DFT results

According to r2SCAN meta-GGA, an O atom (bonded to 2 In and 2 Ga; to 2 Ga and 1 Zn without the defect; 1.70 Å from the defect) at an O vacancy holding one H (charge -1; as H on metal; the missing O was bonded to 2 Ga and 1 Zn; nearest metals In at 2.0 Å, In at 2.1 Å, In at 2.4 Å, Ga at 2.8 Å and Ga at 3.5 Å) in amorphous-phase InGaZnO4 (remark: such values missed their lab check; a learned potential made the glass; it may ionize in a larger cell; metals trap two of the electrons, and in HSE06 such forms are almost never as stable as charge +1) has a C_Q(¹⁷O) of 2.00 MHz and an electric-field-gradient (EFG) asymmetry η of 0.71.